First-principles data

La2AgGa7 (space group P4mm) by r²SCAN -> V/N 20.5 Å^3/atom
MgHfZrIn (space group P4/nmm) by r²SCAN -> reflectance at a wavelength of 450 nm 58 %, reflectance at a wavelength of 550 nm 61 %, reflectance at a wavelength of 633 nm 60 %, reflectance at a wavelength of 650 nm 60 %
NbNiSn (space group F-43m) by r²SCAN -> d_NN(Nb–Ni) 2.59 angstrom, d_NN(Ni–Sn) 2.59 angstrom
Sr₃SnN (space group Pm-3m) by r2SCAN+rVV10 -> single-crystal elastic constant C11 79.4 GPa, single-crystal elastic constant C12 30.9 GPa, single-crystal elastic constant C44 34.3 GPa